DFT results

According to transition-state theory on ωB97M-V//PBE0-D3(BJ), the gas-phase reaction RuBr3 + SiH4 → RuHBr2 + SiH3Br (remark: not checked against measurements; oxidative addition wasn't searched) has a common logarithm of the pseudo-unimolecular rate constant in s⁻¹ at 200 °C with the co-reactant at 100 Pa of 1.9, a common logarithm of the pseudo-unimolecular rate constant in s⁻¹ at 300 °C with the co-reactant at 100 Pa of 2.1 and a common logarithm of the pseudo-unimolecular rate constant in s⁻¹ at 400 °C with the co-reactant at 100 Pa of 2.2.

At the transition-state theory on CCSD(T)//PBE0-D3(BJ) level, the gas-phase reaction Ge2H6 + HF → GeH2(GeH3)F + H2 (remark: not checked against measurements; the barrier from the reactants' complex may be much higher) shows a common logarithm of the pseudo-unimolecular rate constant in s⁻¹ at 200 °C with the co-reactant at 100 Pa of -15.0, a common logarithm of the pseudo-unimolecular rate constant in s⁻¹ at 300 °C with the co-reactant at 100 Pa of -11.7 and a common logarithm of the pseudo-unimolecular rate constant in s⁻¹ at 400 °C with the co-reactant at 100 Pa of -9.3.

At the transition-state theory on CCSD(T)//PBE0-D3(BJ) level, the gas-phase reaction Sn(iPr)(NMe2)3 + HF → Sn(iPr)F(NMe2)2 + HNMe2 (remark: not checked against measurements; the reactants first form a complex; the barrier from the reactants' complex may be much higher) shows a common logarithm of the pseudo-unimolecular rate constant in s⁻¹ at 400 °C with the co-reactant at 100 Pa of 6.5.

According to transition-state theory on PBE0-D3(BJ), the gas-phase reaction HfCp(NMe2)3 + NH3 → HfCp(NH2)(NMe2)2 + HNMe2 (remark: not checked against measurements; the barrier from the reactants' complex may be much higher) has a common logarithm of the pseudo-unimolecular rate constant in s⁻¹ at 200 °C with the co-reactant at 100 Pa of -1.8, a common logarithm of the pseudo-unimolecular rate constant in s⁻¹ at 300 °C with the co-reactant at 100 Pa of -1.2 and a common logarithm of the pseudo-unimolecular rate constant in s⁻¹ at 400 °C with the co-reactant at 100 Pa of -0.7.

At the transition-state theory on ωB97M-V//PBE0-D3(BJ) level, the gas-phase reaction WO2F2 + H2 → WO2HF + HF (remark: not checked against measurements) shows a common logarithm of the pseudo-unimolecular rate constant in s⁻¹ at 200 °C with the co-reactant at 100 Pa of -11.5, a common logarithm of the pseudo-unimolecular rate constant in s⁻¹ at 300 °C with the co-reactant at 100 Pa of -8.8 and a common logarithm of the pseudo-unimolecular rate constant in s⁻¹ at 400 °C with the co-reactant at 100 Pa of -6.9.

According to transition-state theory on PBE0-D3(BJ), the gas-phase reaction AlH3(NMe3) + H2O → AlH2(OH)(NMe3) + H2 (remark: not checked against measurements; the barrier from the reactants' complex may be much higher) has a common logarithm of the pseudo-unimolecular rate constant in s⁻¹ at 200 °C with the co-reactant at 100 Pa of 0.2, a common logarithm of the pseudo-unimolecular rate constant in s⁻¹ at 300 °C with the co-reactant at 100 Pa of 0.7 and a common logarithm of the pseudo-unimolecular rate constant in s⁻¹ at 400 °C with the co-reactant at 100 Pa of 1.0.

According to transition-state theory on CCSD(T)//PBE0-D3(BJ), the gas-phase reaction B(NEtMe)3 + HF → BF(NEtMe)2 + HNEtMe (remark: not checked against measurements; the barrier from the reactants' complex may be much higher) has a common logarithm of the pseudo-unimolecular rate constant in s⁻¹ at 200 °C with the co-reactant at 100 Pa of -3.1, a common logarithm of the pseudo-unimolecular rate constant in s⁻¹ at 300 °C with the co-reactant at 100 Pa of -2.1 and a common logarithm of the pseudo-unimolecular rate constant in s⁻¹ at 400 °C with the co-reactant at 100 Pa of -1.4.

At the transition-state theory on PBE0-D3(BJ) level, the gas-phase reaction SiH3(NEt2) + H2O → SiH3(OH) + HNEt2 (remark: not checked against measurements; the barrier from the reactants' complex may be much higher) shows a common logarithm of the pseudo-unimolecular rate constant in s⁻¹ at 200 °C with the co-reactant at 100 Pa of -4.9, a common logarithm of the pseudo-unimolecular rate constant in s⁻¹ at 300 °C with the co-reactant at 100 Pa of -3.7 and a common logarithm of the pseudo-unimolecular rate constant in s⁻¹ at 400 °C with the co-reactant at 100 Pa of -2.9.

According to transition-state theory on PBE0-D3(BJ), the gas-phase reaction Ga(iPr)3 + HF → Ga(iPr)2F + C3H8 (remark: not checked against measurements; the barrier from the reactants' complex may be much higher) has a common logarithm of the pseudo-unimolecular rate constant in s⁻¹ at 200 °C with the co-reactant at 100 Pa of 2.2, a common logarithm of the pseudo-unimolecular rate constant in s⁻¹ at 300 °C with the co-reactant at 100 Pa of 2.4 and a common logarithm of the pseudo-unimolecular rate constant in s⁻¹ at 400 °C with the co-reactant at 100 Pa of 2.5.

According to transition-state theory on r²SCAN-D4//PBE0-D3(BJ), the gas-phase reaction SiMe3(NC4H8) + NH3 → SiMe3(NH2) + pyrrolidine (NC4H8: pyrrolidino) (remark: not checked against measurements; the barrier from the reactants' complex may be much higher) has a common logarithm of the pseudo-unimolecular rate constant in s⁻¹ at 200 °C with the co-reactant at 100 Pa of -12.0, a common logarithm of the pseudo-unimolecular rate constant in s⁻¹ at 300 °C with the co-reactant at 100 Pa of -9.5 and a common logarithm of the pseudo-unimolecular rate constant in s⁻¹ at 400 °C with the co-reactant at 100 Pa of -7.8.

According to transition-state theory on ωB97M-V//PBE0-D3(BJ), the gas-phase reaction SiH2I2 + H2O → SiHI2(OH) + H2 (remark: not checked against measurements; the barrier from the reactants' complex may be much higher) has a common logarithm of the pseudo-unimolecular rate constant in s⁻¹ at 200 °C with the co-reactant at 100 Pa of -12.4, a common logarithm of the pseudo-unimolecular rate constant in s⁻¹ at 300 °C with the co-reactant at 100 Pa of -9.7 and a common logarithm of the pseudo-unimolecular rate constant in s⁻¹ at 400 °C with the co-reactant at 100 Pa of -7.8.

According to transition-state theory on r²SCAN-D4//PBE0-D3(BJ), the gas-phase reaction AlMe2(OiPr) + NH3 → AlMe2(NH2) + iPrOH (remark: not checked against measurements; the saddle lies below the separated products; the reactants first form a complex; the barrier from the reactants' complex may be much higher) has a common logarithm of the pseudo-unimolecular rate constant in s⁻¹ at 200 °C with the co-reactant at 100 Pa of 3.0, a common logarithm of the pseudo-unimolecular rate constant in s⁻¹ at 300 °C with the co-reactant at 100 Pa of 3.9 and a common logarithm of the pseudo-unimolecular rate constant in s⁻¹ at 400 °C with the co-reactant at 100 Pa of 4.6.

At the transition-state theory on PBE0-D3(BJ) level, the gas-phase reaction SiH3(NsBu2) + H2O → SiH3(OH) + HNsBu2 (remark: not checked against measurements; the barrier from the reactants' complex may be much higher) shows a common logarithm of the pseudo-unimolecular rate constant in s⁻¹ at 200 °C with the co-reactant at 100 Pa of -5.9, a common logarithm of the pseudo-unimolecular rate constant in s⁻¹ at 300 °C with the co-reactant at 100 Pa of -4.6 and a common logarithm of the pseudo-unimolecular rate constant in s⁻¹ at 400 °C with the co-reactant at 100 Pa of -3.7.

According to transition-state theory on r²SCAN-D4//PBE0-D3(BJ), the gas-phase reaction In(Me-amd) + H2O → In(OH) + HMe-amd (Me-amd: N,N'-dimethylacetamidinato) (remark: not checked against measurements; the saddle lies below the separated products; the reactants first form a complex; the barrier from the reactants' complex may be much higher) has a common logarithm of the pseudo-unimolecular rate constant in s⁻¹ at 200 °C with the co-reactant at 100 Pa of 5.2, a common logarithm of the pseudo-unimolecular rate constant in s⁻¹ at 300 °C with the co-reactant at 100 Pa of 4.6 and a common logarithm of the pseudo-unimolecular rate constant in s⁻¹ at 400 °C with the co-reactant at 100 Pa of 4.3.

According to transition-state theory on ωB97M(2)//PBE0-D3(BJ), the gas-phase reaction B(OiPr)3 + HF → BF(OiPr)2 + iPrOH (remark: not checked against measurements; the barrier from the reactants' complex may be much higher) has a common logarithm of the pseudo-unimolecular rate constant in s⁻¹ at 200 °C with the co-reactant at 100 Pa of -5.1, a common logarithm of the pseudo-unimolecular rate constant in s⁻¹ at 300 °C with the co-reactant at 100 Pa of -3.7 and a common logarithm of the pseudo-unimolecular rate constant in s⁻¹ at 400 °C with the co-reactant at 100 Pa of -2.7.

According to transition-state theory on PBE0-D3(BJ), the gas-phase reaction In(OEt)3 + H2O → In(OH)(OEt)2 + EtOH (remark: not checked against measurements; the saddle lies below the separated products; the reactants first form a complex; the barrier from the reactants' complex may be much higher; at the collision or kT/h limit) has a common logarithm of the pseudo-unimolecular rate constant in s⁻¹ at 300 °C with the co-reactant at 100 Pa of 6.9.

At the transition-state theory on ωB97M(2)//PBE0-D3(BJ) level, the gas-phase reaction Ti(C5Me5)(OMe)3 + NH3 → Ti(NH2)(OMe)3 + C5Me5H (remark: not checked against measurements; the barrier from the reactants' complex may be much higher) shows a common logarithm of the pseudo-unimolecular rate constant in s⁻¹ at 200 °C with the co-reactant at 100 Pa of -16.6, a common logarithm of the pseudo-unimolecular rate constant in s⁻¹ at 300 °C with the co-reactant at 100 Pa of -13.2 and a common logarithm of the pseudo-unimolecular rate constant in s⁻¹ at 400 °C with the co-reactant at 100 Pa of -10.9.

At the transition-state theory on CCSD(T)//PBE0-D3(BJ) level, the gas-phase reaction HfBr4 + H2O → HfBr3(OH) + HBr (remark: not checked against measurements; the barrier from the reactants' complex may be much higher) shows a common logarithm of the pseudo-unimolecular rate constant in s⁻¹ at 200 °C with the co-reactant at 100 Pa of 1.1, a common logarithm of the pseudo-unimolecular rate constant in s⁻¹ at 300 °C with the co-reactant at 100 Pa of 1.5 and a common logarithm of the pseudo-unimolecular rate constant in s⁻¹ at 400 °C with the co-reactant at 100 Pa of 1.8.

At the transition-state theory on PBE0-D3(BJ) level, the gas-phase reaction In(OiPr)3 + H2S → In(OiPr)2(SH) + iPrOH (remark: not checked against measurements; the reactants first form a complex; the barrier from the reactants' complex may be much higher) shows a common logarithm of the pseudo-unimolecular rate constant in s⁻¹ at 300 °C with the co-reactant at 100 Pa of 6.6 and a common logarithm of the pseudo-unimolecular rate constant in s⁻¹ at 400 °C with the co-reactant at 100 Pa of 6.0.

According to transition-state theory on ωB97M-V//PBE0-D3(BJ), the gas-phase reaction Sn(NMe2)4 + H2S → Sn(NMe2)3(SH) + HNMe2 (remark: not checked against measurements; the reactants first form a complex; the barrier from the reactants' complex may be much higher) has a common logarithm of the pseudo-unimolecular rate constant in s⁻¹ at 200 °C with the co-reactant at 100 Pa of 3.2, a common logarithm of the pseudo-unimolecular rate constant in s⁻¹ at 300 °C with the co-reactant at 100 Pa of 3.2 and a common logarithm of the pseudo-unimolecular rate constant in s⁻¹ at 400 °C with the co-reactant at 100 Pa of 3.2.

At the transition-state theory on r²SCAN-D4//PBE0-D3(BJ) level, the gas-phase reaction TiCp2Cl2 + H2 → TiCp2HCl + HCl (remark: not checked against measurements) shows a common logarithm of the pseudo-unimolecular rate constant in s⁻¹ at 200 °C with the co-reactant at 100 Pa of -10.0, a common logarithm of the pseudo-unimolecular rate constant in s⁻¹ at 300 °C with the co-reactant at 100 Pa of -7.6 and a common logarithm of the pseudo-unimolecular rate constant in s⁻¹ at 400 °C with the co-reactant at 100 Pa of -5.9.

According to transition-state theory on ωB97M(2)//PBE0-D3(BJ), the gas-phase reaction TiBr4 + H2O → TiBr3(OH) + HBr (remark: not checked against measurements; the barrier from the reactants' complex may be much higher) has a common logarithm of the pseudo-unimolecular rate constant in s⁻¹ at 200 °C with the co-reactant at 100 Pa of -2.8, a common logarithm of the pseudo-unimolecular rate constant in s⁻¹ at 300 °C with the co-reactant at 100 Pa of -1.6 and a common logarithm of the pseudo-unimolecular rate constant in s⁻¹ at 400 °C with the co-reactant at 100 Pa of -0.8.

According to transition-state theory on r²SCAN-D4//PBE0-D3(BJ), the gas-phase reaction AlEt3 + H2O → AlEt2(OH) + C2H6 (remark: not checked against measurements; the reactants first form a complex; the barrier from the reactants' complex may be much higher) has a common logarithm of the pseudo-unimolecular rate constant in s⁻¹ at 200 °C with the co-reactant at 100 Pa of 5.7, a common logarithm of the pseudo-unimolecular rate constant in s⁻¹ at 300 °C with the co-reactant at 100 Pa of 5.1 and a common logarithm of the pseudo-unimolecular rate constant in s⁻¹ at 400 °C with the co-reactant at 100 Pa of 4.8.

At the transition-state theory on ωB97M(2)//PBE0-D3(BJ) level, the gas-phase reaction In(acac)3 + HF → InF(acac)2 + Hacac (acac: acetylacetonato) (remark: not checked against measurements; the saddle lies below the separated products; the barrier from the reactants' complex may be much higher) shows a common logarithm of the pseudo-unimolecular rate constant in s⁻¹ at 200 °C with the co-reactant at 100 Pa of 0.3, a common logarithm of the pseudo-unimolecular rate constant in s⁻¹ at 300 °C with the co-reactant at 100 Pa of 0.7 and a common logarithm of the pseudo-unimolecular rate constant in s⁻¹ at 400 °C with the co-reactant at 100 Pa of 0.9.

At the transition-state theory on r²SCAN-D4//PBE0-D3(BJ) level, the gas-phase reaction ZrBr4 + H2O → ZrBr3(OH) + HBr (remark: not checked against measurements; the saddle lies below the separated products; the barrier from the reactants' complex may be much higher) shows a common logarithm of the pseudo-unimolecular rate constant in s⁻¹ at 200 °C with the co-reactant at 100 Pa of 1.7, a common logarithm of the pseudo-unimolecular rate constant in s⁻¹ at 300 °C with the co-reactant at 100 Pa of 2.1 and a common logarithm of the pseudo-unimolecular rate constant in s⁻¹ at 400 °C with the co-reactant at 100 Pa of 2.3.

At the transition-state theory on PBE0-D3(BJ) level, the gas-phase reaction Hf(OtBu)4 + NH3 → Hf(NH2)(OtBu)3 + tBuOH (remark: not checked against measurements; the saddle lies below the separated products; the barrier from the reactants' complex may be much higher) shows a common logarithm of the pseudo-unimolecular rate constant in s⁻¹ at 200 °C with the co-reactant at 100 Pa of -3.8, a common logarithm of the pseudo-unimolecular rate constant in s⁻¹ at 300 °C with the co-reactant at 100 Pa of -3.2 and a common logarithm of the pseudo-unimolecular rate constant in s⁻¹ at 400 °C with the co-reactant at 100 Pa of -2.8.

According to transition-state theory on ωB97M(2)//PBE0-D3(BJ), the gas-phase reaction Ru(MeCp)(dmpd) + NH3 → Ru(MeCp)(NH2) + Hdmpd (dmpd: 2,4-dimethylpentadienyl) (remark: not checked against measurements; the saddle lies below the separated products; the barrier from the reactants' complex may be much higher) has a common logarithm of the pseudo-unimolecular rate constant in s⁻¹ at 200 °C with the co-reactant at 100 Pa of -16.4, a common logarithm of the pseudo-unimolecular rate constant in s⁻¹ at 300 °C with the co-reactant at 100 Pa of -11.8 and a common logarithm of the pseudo-unimolecular rate constant in s⁻¹ at 400 °C with the co-reactant at 100 Pa of -8.5.

At the transition-state theory on r²SCAN-D4//PBE0-D3(BJ) level, the gas-phase reaction W(NtBu)2(NMe2)2 + NH3 → W(NtBu)2(NH2)(NMe2) + HNMe2 (remark: not checked against measurements; the barrier from the reactants' complex may be much higher) shows a common logarithm of the pseudo-unimolecular rate constant in s⁻¹ at 200 °C with the co-reactant at 100 Pa of -3.3, a common logarithm of the pseudo-unimolecular rate constant in s⁻¹ at 300 °C with the co-reactant at 100 Pa of -2.4 and a common logarithm of the pseudo-unimolecular rate constant in s⁻¹ at 400 °C with the co-reactant at 100 Pa of -1.8.

At the transition-state theory on CCSD(T)//PBE0-D3(BJ) level, the gas-phase reaction SiHMe(OEt)2 + H2O → SiMe(OH)(OEt)2 + H2 (remark: not checked against measurements; the barrier from the reactants' complex may be much higher) shows a common logarithm of the pseudo-unimolecular rate constant in s⁻¹ at 200 °C with the co-reactant at 100 Pa of -13.8, a common logarithm of the pseudo-unimolecular rate constant in s⁻¹ at 300 °C with the co-reactant at 100 Pa of -11.1 and a common logarithm of the pseudo-unimolecular rate constant in s⁻¹ at 400 °C with the co-reactant at 100 Pa of -9.2.

According to transition-state theory on r²SCAN-D4//PBE0-D3(BJ), the gas-phase reaction Ge(dmamp)2 + HF → GeF(dmamp) + Hdmamp (dmamp: 1-dimethylamino-2-methyl-2-propoxo) (remark: not checked against measurements; the reactants first form a complex; the barrier from the reactants' complex may be much higher) has a common logarithm of the pseudo-unimolecular rate constant in s⁻¹ at 200 °C with the co-reactant at 100 Pa of 3.3, a common logarithm of the pseudo-unimolecular rate constant in s⁻¹ at 300 °C with the co-reactant at 100 Pa of 3.2 and a common logarithm of the pseudo-unimolecular rate constant in s⁻¹ at 400 °C with the co-reactant at 100 Pa of 3.0.

According to transition-state theory on PBE0-D3(BJ), the gas-phase reaction RuCp2 + H2O → RuCp(OH) + CpH (remark: not checked against measurements; the saddle lies below the separated products; the barrier from the reactants' complex may be much higher) has a common logarithm of the pseudo-unimolecular rate constant in s⁻¹ at 200 °C with the co-reactant at 100 Pa of -19.9, a common logarithm of the pseudo-unimolecular rate constant in s⁻¹ at 300 °C with the co-reactant at 100 Pa of -15.3 and a common logarithm of the pseudo-unimolecular rate constant in s⁻¹ at 400 °C with the co-reactant at 100 Pa of -12.4.

According to transition-state theory on ωB97M-V//PBE0-D3(BJ), the gas-phase reaction Al(iPr)3 + HF → Al(iPr)2F + C3H8 (remark: not checked against measurements; the reactants first form a complex; the barrier from the reactants' complex may be much higher) has a common logarithm of the pseudo-unimolecular rate constant in s⁻¹ at 200 °C with the co-reactant at 100 Pa of 5.0, a common logarithm of the pseudo-unimolecular rate constant in s⁻¹ at 300 °C with the co-reactant at 100 Pa of 4.5 and a common logarithm of the pseudo-unimolecular rate constant in s⁻¹ at 400 °C with the co-reactant at 100 Pa of 4.2.